Calculated properties

According to PBE0-D3(BJ), the gas-phase reaction Zr(iBu)(NMe2)3 → ZrH(NMe2)3 + Me2C=CH2 (remark: not checked against measurements) has a ΔH_rxn at 298 K of 108.2 kJ/mol and an entropy change of the reaction at 298 K and 1 bar of 170 J/(mol K).